First-principles data

A Ga atom (with a share of the trapped electrons; neighbours O at 1.87, 1.87 and 1.92 Å; nearest metal In at 2.61 Å; 1.47 Å from the defect) at an O vacancy (charge 0; the missing O was bonded to 1 In, 1 Ga and 1 Zn; nearest metals Ga at 1.5 Å, Zn at 1.8 Å, In at 1.8 Å, In at 3.4 Å and Zn at 3.4 Å) in a-InGaZnO$_{4}$ model prepared by cooling at 3 K/ps was studied in LAK on r2SCAN geometries (remark: such values missed their lab check; a learned potential made the glass), where its NQCC C_Q for Ga-71 equals -21.7 MHz and its asymmetry parameter η of the electric field gradient tensor equals 0.18.
Within LDA, wurtzite-type Zn$_{0.67}$Mg$_{0.33}$O containing Al at 8.33% of cation sites and charge-balancing cation vacancies at 4.17% of cation sites (cell and ions relaxed to zero stress, one Zn$_{26}$Mg$_{16}$Al$_{4}$O$_{48}$ SQS cell, single ferroelectric domain) (remark: not checked against measurements) is found to have a stiffness matrix element C11 of 202 GPa, a stiffness matrix element C12 of 118 GPa, a stiffness matrix element C13 of 105 GPa, a stiffness matrix element C33 of 155 GPa and a stiffness matrix element C44 of 40 GPa.